First-principles data

[r2SCAN+rVV10] TlReOCl4 in C2/m: mass density = 5.75 g/cm3, energy relative to the most stable decomposition products = 14 meV/atom, atomisation energy per atom = 3.85 eV atom⁻¹
[r2SCAN+U] spinel MgRh2O4: mass density = 6.26 g/cm3
[r2SCAN+rVV10] VOF2 in P4mm: mass density = 3.19 g/cm3, atomisation energy per atom = 5.38 eV atom⁻¹ [measured: VOF2 (phase not stated): density = 3.396 g/cm³ (293 K, pycnometry)]
[r²SCAN] LaAl2 in P6/mmm: mass density = 4.15 g/cm3, energy relative to the most stable decomposition products = 27 meV/atom, atomisation energy per atom = 4.22 eV atom⁻¹, DOS(EF) = 0.52 per eV per atom [measured: LaAl2 (Fd-3m): density = 4.74 g/cm³ (X-ray density)]
[r²SCAN] Cu2CoO4 in P-1: mass density = 5.76 g/cm3, energy relative to the most stable decomposition products = 32 meV/atom, atomisation energy per atom = 4.31 eV atom⁻¹, DOS(EF) = 0.29 per eV per atom
[r2SCAN+U] Cr2WO6 in P312: mass density = 6.90 g/cm3 [measured: Cr2WO6 (P42/mnm): density = 6680 kg/m³]
[r²SCAN] Cs3In8Pb in I-4m2: mass density = 5.61 g/cm3, energy relative to the most stable decomposition products = 49 meV/atom, atomisation energy per atom = 2.24 eV atom⁻¹, DOS(EF) = 0.43 per eV per atom
[r²SCAN] Y3Mg3Al2Si in P-6: mass density = 3.40 g/cm3, energy relative to the most stable decomposition products = 28 meV/atom, atomisation energy per atom = 3.70 eV atom⁻¹, DOS(EF) = 0.56 per eV per atom
[r²SCAN] Sr2AgO3 in Immm: mass density = 5.85 g/cm3, energy relative to the most stable decomposition products = -10 meV/atom, atomisation energy per atom = 4.61 eV atom⁻¹, DOS(EF) = 0.10 per eV per atom
[PBE] TlTaO3 in R-3: mass density = 6.92 g/cm3, energy relative to the most stable decomposition products = -76 meV/atom, atomisation energy per atom = 6.18 eV atom⁻¹
[r²SCAN] Ti3Fe4Pd2Ga3 in P-3m1: mass density = 8.08 g/cm3, energy relative to the most stable decomposition products = 69 meV/atom, atomisation energy per atom = 4.49 eV atom⁻¹, DOS(EF) = 0.58 per eV per atom
[PBE] CsCl-type TmAu: mass density = 13.56 g/cm3, DOS(EF) = 0.48 per eV per atom
[r²SCAN] CaFe2O2S2 in P2_1/c: mass density = 3.25 g/cm3, atomisation energy per atom = 4.89 eV atom⁻¹
[PBE] Cs12S5F2 in Cmmm: mass density = 3.62 g/cm3, energy relative to the most stable decomposition products = 14 meV/atom, atomisation energy per atom = 2.73 eV atom⁻¹
[r²SCAN] LaAuAs in Pnma, no spin: mass density = 9.68 g/cm3, atomisation energy per atom = 4.44 eV atom⁻¹, DOS(EF) = 0.42 per eV per atom
[r2SCAN+rVV10] α-Cs3Sb2Cl9 in P-3m1: mass density = 3.55 g/cm3, energy relative to the most stable decomposition products = -17 meV/atom, atomisation energy per atom = 3.13 eV atom⁻¹
[r2SCAN+rVV10] CaTe in F-43m: mass density = 3.19 g/cm3, energy relative to the most stable decomposition products = 330 meV/atom, atomisation energy per atom = 3.96 eV atom⁻¹ [measured: CaTe (B1, Fm-3m): density = 4.33 g/cm³; CaTe (Fm-3m): cohesive energy = 662 kJ/mol (heats of formation)]
[PBE+U] YCrO4 in I4_1/amd: mass density = 4.20 g/cm3
[r2SCAN+rVV10] TlCl2 in I4/mcm: mass density = 5.00 g/cm3, energy relative to the most stable decomposition products = 23 meV/atom, atomisation energy per atom = 2.69 eV atom⁻¹ [measured: TlCl2 (scheelite type, I41/a): density = 4.64 g/cm³]
[r²SCAN] RbAl2PS6 in I4cm: mass density = 2.05 g/cm3, atomisation energy per atom = 3.95 eV atom⁻¹
[r2SCAN+U+rVV10] VBr3 in P-1: mass density = 4.39 g/cm3, energy relative to the most stable decomposition products = -59 meV/atom [measured: VBr3 (BiI3 type, R-3): density = 4.2 g/cm³ (298 K, pycnometer)]
[r²SCAN] CsTlTe2 in I-4m2: mass density = 5.84 g/cm3, atomisation energy per atom = 2.48 eV atom⁻¹
[r²SCAN] Rb2Pd3Te4 in R-3m: mass density = 5.40 g/cm3, energy relative to the most stable decomposition products = 10 meV/atom, atomisation energy per atom = 3.27 eV atom⁻¹
[r²SCAN] KMgVO4 in I-4: mass density = 2.44 g/cm3, energy relative to the most stable decomposition products = 61 meV/atom, atomisation energy per atom = 5.30 eV atom⁻¹